First-principles data

formula; symmetry; theory; remark; E_f [eV per atom]
BaGa3Al4; P4/mmm, #123; HSE; -; -0.25
K2BaW2O8; R-3m, #166; r²SCAN; -; -2.60
Rb2Cd2SSe2; C2/m, #12; mBEEF; -; -1.02
HfZrB4; P6/mmm, #191; r²SCAN; -; -1.08
W3Mo2Ru; P4/mmm; optB88-vdW; -; 0.10
NbPd2; Immm, #71; r²SCAN; -; -0.44
ZnSc2O; R3m, #160; GGA-PBEsol; -; -1.59
Au2SbTe; P-6m2; r²SCAN; -; 0.05
BaCd2; P6/mmm, #191; optB88-vdW; -; -0.40
ScInGaN3; P3m1; BLYP; doubtful: it includes the strain energy of another functional's geometry; -0.53
GeC; Ama2; AM05; doubtful: it includes the strain energy of another functional's geometry; 0.82
LiCa2La3Co3Cu3; C2, #5; DFT-LDA; doubtful: it includes the strain energy of another functional's geometry; 0.01